Calculated properties

| compound | symmetry | method | remark | mixing energy relative to SnGeSi and PbGeSi in the C2/m structure [meV atom⁻¹] |
|---|---|---|---|---|
| triclinic SnPbGe2Si2 | P-1, no. 2 | LAK | doubtful: it includes the strain energy of another functional's geometry | 8.709 |